{"formula": "Nb₃B₂", "sg": "P4/mbm, #127", "case": "point defect Pb_{Nb} (12-fold site), Pb doping level: 8.33%", "xc": "r2SCAN+SOC", "density of states within about 0.4 eV of the Fermi level [states/eV per atom]": 0.356}
{"formula": "Hf₅Te₈", "sg": "C2/m, #12", "case": "point defect Br_{Te} (site 1 of 3), site fraction 1/16", "xc": "r2SCAN+rVV10", "density of states within about 0.4 eV of the Fermi level [states/eV per atom]": 0.470}
{"formula": "Ti₃AuH₃", "sg": "Pm3̄n, #223", "case": "point defect Mo_{Ti}, site fraction 1/12", "xc": "MS0", "density of states within about 0.4 eV of the Fermi level [states/eV per atom]": 0.464}
{"formula": "Ba₃Sr₄", "sg": "I4/mmm, #139", "case": "point defect Ta_{Sr} (next to 6 Ba and 8 Sr), site fraction 1/20", "xc": "vdW-DF3-opt2", "density of states within about 0.4 eV of the Fermi level [states/eV per atom]": 1.605}
{"formula": "Sr₄Pd₅Zn₃", "sg": "P6̄m2, #187", "case": "point defect Arᵢ (q = 0), supercell of 36 atoms", "xc": "GGA-PBEsol", "density of states within about 0.4 eV of the Fermi level [states/eV per atom]": 0.378}
{"formula": "BaAlGe", "sg": "P6₃/mmc, #194", "case": "point defect v_{Ge} (q = 0), supercell of 48 atoms", "xc": "GGA-PBEsol", "density of states within about 0.4 eV of the Fermi level [states/eV per atom]": 0.563}
{"formula": "Rh₂AgSi", "sg": "P4/mmm, #123", "xc": "HSE", "density of states within about 0.4 eV of the Fermi level [states/eV per atom]": 0.330}
{"formula": "CuAl₃", "sg": "I4/mmm, #139", "xc": "TM", "density of states within about 0.4 eV of the Fermi level [states/eV per atom]": 0.375}